Calculated properties

gas-phase reaction LaCp2(tBu) → LaCp2 + tBu / a collision-limit estimate on PBE0-D3(BJ) (remark: not checked against measurements) / log10 of an upper bound on the high-pressure rate constant in s⁻¹ (200 °C) -2.1 / log10 of an upper bound on the high-pressure rate constant in s⁻¹ (300 °C) 1.9 / log10 of an upper bound on the high-pressure rate constant in s⁻¹ (400 °C) 4.8